* TaWS3Se in #1, Nb_Ta (next to 6 S), 1 out of 4: r2SCAN+D3(BJ) lattice constant a 3.283 Å, lattice constant b 5.696 Å, lattice constant c 12.81 Å, mean distance from the doped site to its 6 nearest neighbours 2.463 Å, change in volume per atom 0.099 %
* NbMo2ReS8 in #25, I_S (next to 1 Mo and 2 Nb), 1 out of 16: r2SCAN+D3(BJ) lattice constant a 3.248 Å, lattice constant b 12.39 Å, lattice constant c 5.573 Å, mean distance from the doped site to its 3 nearest neighbours 2.770 Å, change in volume per atom 4.452 %
* La3Cu in P4/mmm, (110) surface, 12.8 Å film: HSE density of states within about 0.2 eV of the Fermi level 1.059 states/eV per atom
* silver metaborate in #122, S_O, 1 out of 16: GW (G₀W₀@HSE06) calculated widest gap near the Fermi level 2.594 eV, calculated gap between filled and empty levels 2.594 eV
* Ca2YPt9 in #12, Sc_Ca, 1 out of 6: HSE density of states within about 0.4 eV of the Fermi level 0.509 states/eV per atom
* Sc3PdNi2 in P4/mmm, (110) surface, 9.0 Å film: DFT-LDA density of states within about 0.2 eV of the Fermi level 0.689 states/eV per atom
* Nb2FeNiSn2 in #122: HSE volume 17 Å³/atom
* Mg2RhAu(110) in #123, 6.9 Å thick film: HISS+SOC density of states within about 0.2 eV of the Fermi level 0.328 states/eV per atom
* SnSi5C3Ge3 in #25, neutral V_C (site 3 of 3), supercell size: 48 atoms: r2SCAN+SOC density of states within about 0.4 eV of the Fermi level 0.141 states/eV per atom
* Cu3SbSe4 in I-42m, Pd substituting for Sb, 1 in 4: DFT-LDA density of states within about 0.4 eV of the Fermi level 0.466 states/eV per atom
* Hf4TeSe3H4I4 in R3m: r2SCAN+D3(BJ) hole mass (harmonic mean over directions) 0.722 m_e, energy of mixing from HfTeHI and HfSeHI in the R3m structure 2.651 meV/atom
* FrCrSe2, (11-20) film, about 8 Å thick (on the ordered crystal's own axes): r²SCAN magnetic moment 0.8 μB/atom